Computed values

Compound & System & Functional & Remark & Isotropic ¹³C hyperfine coupling a [MHz] & Axial ¹³C hyperfine coupling b (A∥ = a + 2b) [MHz] & Net spin on the atom (in its Voronoi cell) [electrons] \\
\hline
beta-SiC & $\mathrm{N_{i}}$ defect, 3C polytype, charge 0, spin 1/2, about C2v symmetry, nucleus: C with 4 Si at 1.90 to 1.92 Å, 3.08 Å from the atom with the most spin, mean of 2 alike & PBEsol on HSE06 geometries & - & 5.99 & 1.05 & 0.010 \\
diamond (C) & $\mathrm{F_{C}}$ defect, charge 0, spin 3/2, about C3v symmetry, nucleus: C with 4 C at 1.53 to 1.55 Å, 2.31 Å from the atom with the most spin, mean of 3 alike & PBEsol on HSE06 geometries & a state with opposed spins is lower; not HSE06's ground state & 16.2 & 1.85 & 0.047 \\